SrCaNBr (P-3m1)
functional: r2SCAN
enthalpy of formation: -1.6 eV atom⁻¹